Ru3Ir2Ni (P3m1), (11-20) surface, 6.7 Å film by r²SCAN+rVV10 (remark: doubtful: it includes the strain energy of another functional's geometry) -> surface energy per unit area 3.67 J/m²
Au5Ag6Zn (001) (#71), 18.1 Å thick by HSE06 hybrid DFT -> theoretical band gap 0.00 eV
HfTaNi6 (#187), neutral vacancy on the Ni sublattice (site 2 of 2), 24-atom supercell, elemental reference states by r²SCAN+rVV10 -> defect formation energy 1.92 eV
CaMoO4 (#13) by GGA-PBEsol (remark: doubtful) -> directionally averaged hole effective mass (harmonic mean) 1.938 mₑ
IrSn2 (311) (#225), 9.6 Å thick by r²SCAN+SOC -> DOS within ~0.2 eV of EF 0.559 states/eV per atom
BaSr2Pd (Cmcm) by WC -> theoretical band gap 0.00 eV
RbLiZnO2 (110) (#12), 12.7 Å thick by BEEF-vdW -> theoretical direct band gap 1.454 eV
ScTiPd2 (#123) by HSE06 hybrid DFT -> DOS within ~0.4 eV of EF 0.705 states/eV per atom
MgCd2SeTe2 (#5), neutral Li interstitial defect, 24-atom supercell, elemental reference states by DFT-LDA (remark: doubtful: it includes the strain energy of another functional's geometry) -> defect formation energy -0.68 eV
CsCl-type BeTi by HSE06 hybrid DFT -> theoretical energy separation between the highest filled and lowest empty states 0.000 eV
Hf4ZrS6Se4 (P3m1) by r²SCAN+D3(BJ) -> a 3.686 Å, unit-cell parameter c 30.03 Å
TiPtSe3Te (#156) by optB88-vdW -> DOS within ~0.4 eV of EF 0.505 states/eV per atom
D019 Ti3Sn by r2SCAN meta-GGA -> a 5.893 Å, unit-cell parameter c 4.750 Å; vs measured: a = 5.92, c = 4.76 Å (D0_19)
YGaAl2 (#123), neutral native Y interstitial, calculated in a cell of 32 atoms by GGA-PBEsol -> DOS within ~0.4 eV of EF 0.421 states/eV per atom
Ru2RhAl3 (P4/mmm) by PET-OMat-S (machine-learned potential) -> formation energy -0.80 eV per atom
Co4Al3Ga5 (P-43m) by WC -> DOS within ~0.4 eV of EF 0.612 states/eV per atom
BeZn3S4 (I-42m), (100) surface, 10.5 Å film by HSE06 hybrid DFT -> mean nearest-neighbor separation 2.156 Å, geometric slab thickness excluding atomic radii 10.90 Å, closest atom–atom distance 2.010 Å
AgAlTe2 (I-42d), P substituting for Ag, 1 in 8 by HSE06 hybrid DFT -> a 6.443 Å, unit-cell parameter c 11.86 Å, mean dopant–neighbour distance over the 4 closest atoms 2.739 Å, relative variation of the volume per atom -0.307 %
MnSbTe (#156), nanosheet, 1 layer thick by DFT-LDA -> DOS within ~0.2 eV of EF 0.583 states/eV per atom, spin polarization near EF -11.19 %, largest local magnetic moment (spin contribution) 2.830 μB
RuIrCu (001) (#129), 10.8 Å thick by r2SCAN meta-GGA -> theoretical band gap 0.00 eV
MgYNi2Si2 (#164) by r²SCAN+rVV10 -> theoretical band gap 0.00 eV
Mg2YCu2Ge2 (#166) by DFT-LDA -> theoretical band gap 0.00 eV
Nb2MoGe6 (#21) by r2SCAN meta-GGA -> formation energy -0.23 eV per atom
InGaSe2 (#156), neutral vacancy on the Se sublattice (site 2 of 4), 32-atom supercell, elemental reference states by r²SCAN+D3(BJ) -> defect formation energy 2.38 eV